[r²SCAN+D3(BJ)] Ge1 S6 Sn3 Te2 [P3m1]: cell volume per atom = 24.3 A^3/atom